First-principles data

Compound & Space group & Method & Remark & Average electron speed at the Fermi level [10⁵ m/s] \\
\hline
HfNb2In & P4/mmm, #123 & OFR2 & doubtful & 2.716 \\